Simulation summary

Q: What does DD-PBE0 on HSE06 geometries give for Sc on Si's site next to interstitial F in 4H-SiC (P63mc) (4H polytype, charge -1, spin 1/2, on the quasi-cubic site of Si, about C1 symmetry, nucleus: Si with 4 C at 1.87 to 1.89 Å, 4.38 Å from the atom with the most spin) (remark: this charge is never the stable one; the isotropic part lacks core polarization)?
A: The ²⁹Si isotropic hyperfine coupling constant is -16.5 MHz and the ²⁹Si dipolar hyperfine coupling T (A∥ = a_iso + 2T) is -3.72 MHz.

Q: What does DD-PBE0 on HSE06 geometries give for the germanium-silicon pair (Ge_La–Si_La) in hexagonal lanthanum(III) oxide (charge -1, spin 1/2, about C1 symmetry, nucleus: Si with 4 O at 1.62 to 1.68 Å and 1 La at 3.22 Å, part of the defect, 4.25 Å from the atom with the most spin) (remark: this charge is never the stable one; the isotropic part lacks core polarization)?
A: The ²⁹Si isotropic hyperfine coupling constant is -5.68 MHz and the ²⁹Si dipolar hyperfine coupling T (A∥ = a_iso + 2T) is -0.32 MHz.

Q: What does r²SCAN on HSE06 geometries give for F on O's site next to Si on Hf's site in HfSiO4 (I41/amd) (charge 0, spin 1/2, about C1 symmetry, nucleus: Si with 3 O at 1.70 to 1.75 Å, part of the defect and with the most spin) (remark: the isotropic part lacks core polarization)?
A: The ²⁹Si isotropic hyperfine coupling constant is -2347 MHz and the ²⁹Si dipolar hyperfine coupling T (A∥ = a_iso + 2T) is -54.4 MHz.

Q: What does r²SCAN on HSE06 geometries give for the lanthanum-hydrogen pair (La_Zr–H_i) in zirconium orthosilicate (ZrSiO4) (I41/amd) (charge -1, spin 1/2, about C1 symmetry, nucleus: Si with 4 O at 1.59 to 1.68 Å, 3.94 Å from the atom with the most spin) (remark: this charge is never the stable one; the isotropic part lacks core polarization)?
A: The ²⁹Si isotropic hyperfine coupling constant is -5.62 MHz and the ²⁹Si dipolar hyperfine coupling T (A∥ = a_iso + 2T) is -0.41 MHz.

Q: What does hybrid DFT (HSE06) give for silicon-site bismuth (Bi_Si) in beta-trisilicon tetranitride (P63/m) (charge -2, spin 1/2, about Cs symmetry, nucleus: Si with 4 N at 1.67 to 1.78 Å, 3.46 Å from the atom with the most spin, mean of 2 alike) (remark: the isotropic part lacks core polarization)?
A: The ²⁹Si isotropic hyperfine coupling constant is 1.71 MHz and the ²⁹Si dipolar hyperfine coupling T (A∥ = a_iso + 2T) is -1.19 MHz.

Task: estimate the r²SCAN on HSE06 geometries result for Au on Si's site next to In on Si's site in diamond cubic Si (Fd-3m) (charge 0, spin 1, about C3v symmetry, nucleus: Si with 3 Si at 2.34 to 2.36 Å and 1 Au at 2.40 Å, 2.4 Å from the atom with the most spin, mean of 3 alike) (remark: the ground state is unsure; the isotropic part lacks core polarization).
Answer: ²⁹Si isotropic hyperfine coupling constant -37.4 MHz and ²⁹Si dipolar hyperfine coupling T (A∥ = a_iso + 2T) -13.7 MHz

Q: What does r²SCAN on HSE06 geometries give for Cr on Si's site in zinc-blende SiGe (F-43m) (an ordered alloy, charge -1, spin 3/2, about C3v symmetry, nucleus: Si with 4 Ge at 2.37 to 2.40 Å, 4.07 Å from the atom with the most spin, mean of 3 alike) (remark: may be spin-contaminated; the isotropic part lacks core polarization)?
A: The ²⁹Si isotropic hyperfine coupling constant is -15.9 MHz and the ²⁹Si dipolar hyperfine coupling T (A∥ = a_iso + 2T) is -0.95 MHz.

Task: estimate the DD-PBE0 on HSE06 geometries result for F on O's site next to Zr on Si's site in α-quartz SiO2 (P3221) (charge 0, spin 1/2, about C1 symmetry, nucleus: Si with 4 O at 1.61 to 1.62 Å, 4.83 Å from the atom with the most spin) (remark: this charge is never the stable one; the isotropic part lacks core polarization).
Answer: ²⁹Si isotropic hyperfine coupling constant -33.1 MHz and ²⁹Si dipolar hyperfine coupling T (A∥ = a_iso + 2T) -1.86 MHz

Task: estimate the DD-PBE0 on HSE06 geometries result for the silicon-nitrogen pair (Si_Al–N_i) in aluminium nitride (AlN) (charge -1, spin 1/2, about C1 symmetry, nucleus: Si with 4 N at 1.71 to 1.85 Å, part of the defect and with the most spin) (remark: this charge is never the stable one; the isotropic part lacks core polarization).
Answer: ²⁹Si isotropic hyperfine coupling constant -333 MHz and ²⁹Si dipolar hyperfine coupling T (A∥ = a_iso + 2T) -29.4 MHz

Q: What does r²SCAN on HSE06 geometries give for the boron-oxygen pair (B_Si–O_N) in sinoite (disilicon dinitride oxide) (charge +1, spin 1/2, about C1 symmetry, nucleus: Si with 1 O at 1.60 Å and 3 N at 1.69 to 1.82 Å, 1.82 Å from the atom with the most spin) (remark: the isotropic part lacks core polarization)?
A: The ²⁹Si isotropic hyperfine coupling constant is 22.2 MHz and the ²⁹Si dipolar hyperfine coupling T (A∥ = a_iso + 2T) is 0.31 MHz.